DFT results

CNH* → NH* + C* on Si/Ti-terminated Ti5Si3(0001) by rev-vdW-DF2 (remark: this method missed its lab check; the program warned about an electronic state; an adsorbed atom has sunk below the surface; no saddle was found on the path) -> activation energy along the proposed path, from the adsorbed reactant 0.01 eV
the aqueous cleavage of the Si-Ge bond of SiH(OH)2-GeH3 (a cluster model of SiGe) by water (helped by NH3), 3 further explicit waters, etchant at 1 mol/L, associative path by r²SCAN-D4/SMD//B3LYP-D4 (remark: this method missed its lab check; in ωB97M-V/SMD it lies below a neighboring minimum, so is no barrier from that side) -> Gibbs free energy of TS2 (Si–Ge bond cleavage) relative to the separated reactants at 25 °C 31.5 kJ mol⁻¹
alpha-Al2O3, carbon–gallium defect pair (CAl–GaAl), charge +3, spin 1, about C1 symmetry, nucleus: Al with 6 O at 1.82 to 1.99 Å, 1.88 Å from the atom with the most spin by PBEsol on HSE06 geometries -> ²⁷Al nuclear quadrupole coupling constant (NQCC) -2.30 MHz, Voronoi atomic spin population ρ -0.005 electrons
a-Ga-Zn-O (cation ratio Ga:Zn = 5:1), O atom (bonded to 3 Ga; 2.37 Å from the defect) at interstitial H (charge -1; as a hydroxyl; nearest metals Ga at 2.3 Å, Ga at 2.4 Å, Ga at 2.4 Å, Zn at 2.7 Å and Ga at 3.1 Å) by DFT (r2SCAN) (remark: such values missed their lab check; a learned potential made the glass; metals trap two of the electrons; includes a lasting rearrangement of the glass) -> oxygen-17 quadrupolar coupling C_Q 5.62 MHz, asymmetry ηQ of the quadrupole coupling tensor 0.19
(110) face of bare tantalum, ordered monolayer of the alkyne C8H6 (R-C≡CH → RCC* + ½ H2, R = phenyl), 5.21 molecules per nm², 2 per cell by rev-vdW-DF2 (remark: this kind of calculation missed its lab check) -> d_SAM (top uncoated-surface atom to top adsorbate atom, excl. H) 5.9 Å
4H-SiC (space group P63mc), titanium–vacancy defect pair (TiSi–VSi), on the hexagonal site of Si and the quasi-cubic site of Si, net spin 2 μB at charge 0 and 3 μB at charge -1, in a metastable form at charge 0 by hybrid DFT (HSE06) (remark: the same atoms are lower as another defect; may be a broken-symmetry spin state; the spin is unsure; the pair isn't bound at some charges; such barriers missed their lab check, and real ones can be far lower) -> ΔEb for hole capture, q = -1 (classical, from potential energy curves along the configuration coordinate) 0.61 eV, Marcus barrier for hole capture in charge state -1 0.61 eV
amorphous phase of In-Ga-Zn-O with 2:3:1 cation stoichiometry, In atom (bonded to 5 O and 1 H; to 7 O without the defect; 2.06 Å from the defect) at an O vacancy with one H 2.9 Å away (charge -1; as H on metal; the missing O was bonded to 2 In and 2 Ga; the metals nearest to the vacant site are Zn at 0.9 Å, In at 2.2 Å, In at 2.4 Å, Ga at 2.6 Å and Zn at 3.4 Å) by HSE06 on r²SCAN geometries (remark: such values missed their lab check, which had only other elements; a learned potential made the glass; metals trap two of the electrons, and in HSE06 such forms are almost never as stable as charge +1) -> ¹¹⁵In nuclear quadrupole coupling constant (C_Q) 154 MHz
(001)-oriented anatase TiO2 after surface hydroxylation (4.7 × 10¹⁴ terminal OH groups/cm²), Si atom (in C7H20NSi, which has no bond to the surface; bonded to 3 C and N) of reacted SiMe3(NEt2) (turned into C7H20NSi (with H from the slab, with no bond to the surface)), coverage 0.78 per nm² by HSE06 ΔSCF on r²SCAN+rVV10 geometries (remark: its lab check passed, but had no case like this; the real surface's full reconstruction is left out; other products may be lower) -> Si 2p3/2 binding energy (referenced to the vacuum level of the adsorbate-free surface, calibrated to one measured line) 107.37 eV
InGaZnO4 (space group P2/m), lithium–fluorine defect pair (Li_{Zn}–F_{i}), with its cations ordered, net spin 1 μB at charge -1 and 0 μB at charge -2 by HISS (remark: the pair isn't bound at some charges; this method missed its lab check) -> transition level ε(-/2-) measured from the VBM 2.02 eV, transition level ε(-/2-) measured down from the CBM 2.02 eV
intermediate 1 in the scission of the Si-Ge bond of SiGe (cluster model Si(GeH3)(OH)2-GeH3) by the OH⁻ anion in an aqueous medium, 4 further explicit waters, etchant at 1 mol/L, associative path; at this point: adduct by B3LYP-D4/C-PCM -> Si-Ge bond distance (bond to the leaving group) 2.582 Å
amorphous In-Ga-Zn oxide (In:Ga:Zn = 3:2:1), O atom (bonded to 2 In, 1 Ga and 1 Zn; 3.39 Å from the defect) at interstitial H (charge +1; as a hydroxyl; nearest metals Ga at 2.4 Å, In at 2.5 Å, In at 2.8 Å, In at 2.9 Å and In at 3.0 Å) by LAK on r²SCAN geometries (remark: such values missed their lab check; a learned potential made the glass) -> oxygen-17 quadrupolar coupling C_Q -2.39 MHz
H-covered Ge(111), reaction CH3(g) + H* → CH4(g) (abstraction by a radical) at a surface Ge atom, 1.25 nm² cell by RPBE//r²SCAN+rVV10 (remark: r2SCAN+rVV10 missed its lab check on barriers; its electronic state is in doubt; no saddle was found) -> Ea,overall incl. desorption (largest energy increase from any state to a later one) 0.02 eV
a free-standing (101) film of 6 cation layers cut from rutile (P42/mnm) GeO2, 2×1 cell, with 1 × (O replaced by 2 Cl) on each face per 46 Å² cell by r²SCAN+rVV10 (remark: not checked against measurements) -> average bond distance in metal layer 1 counting from the face with the higher vacuum energy 1.874 Å, average bond distance in metal layer 2 counting from the face with the higher vacuum energy 1.886 Å, average bond distance in metal layer 3 counting from the face with the higher vacuum energy 1.888 Å, average bond distance in metal layer 4 counting from the face with the higher vacuum energy 1.888 Å, average bond distance in metal layer 5 counting from the face with the higher vacuum energy 1.888 Å, average bond distance in metal layer 6 counting from the face with the higher vacuum energy 1.892 Å
solution-phase reaction Si(CH3)2(OSiH3)(CH2CH3) + H2O → Si(OH)(CH3)2(CH2CH3) + SiH3(OH) (solvent: water), undissociated molecules at 1 mol/L in pure water, no explicit solvent by ωB97M-V/SMD//B3LYP-D4 (remark: checked against only a few measurements) -> free-energy change ΔG from reactants to products at 25 °C 8.2 kJ mol⁻¹, electronic energy of reaction 22.7 kJ mol⁻¹
a bilayer of boron phosphide on WSSe (Se-W-S from the bottom) in AbA Ca stacking, sites lettered from the bottom, anions in capitals, strained to a common lattice by r²SCAN+rVV10 (remark: not checked against measurements) -> energy referenced to the AbA Bc stacking configuration 35.24 meV per unit cell, spacing of the atomic planes bounding the van der Waals gap 3.621 Å, electrostatic potential of the top vacuum region relative to the bottom one -594.3 mV, interlayer breathing mode of rigid layers 48.6 cm^-1, bottom-to-top interlayer electron transfer Δn -5.33 ×10¹² cm⁻²
otherwise clean AlN(10-10) surface, reaction Ga(C2H5)3(g) + NH2* → NH(Ga(C2H5)2)* + C2H6(g) (exchange with a surface group; the two bonds swap partners) at a surface Al atom, a neighbouring N bears H, 1.23 nm² cell by ωB97M-V//r²SCAN+rVV10 (remark: not checked against measurements; crowded by its periodic images) -> transition-state energy relative to the adsorbed state 2.01 eV, energy of the transition state above the separated reactants -0.19 eV, activation energy of the reverse reaction starting from the adsorbed products 1.82 eV